Within r²SCAN, Nb2CoIr5 in Amm2 is found to have a volume of 14.5 Å³ per atom.

Cs<sub>3</sub>LaPm<sub>2</sub>Te<sub>6</sub> in C2/m was studied in r²SCAN+rVV10 shifted to the HSE06 gap, where its refractive index at long wavelengths equals 2.45, its electronic permittivity equals 6.01, its refractive index at 589 nm equals 2.76, its birefringence at long wavelengths equals 0.123, its birefringence at 589 nm equals 0.230 and its onset of direct absorption at 1 per μm equals 2.64 eV.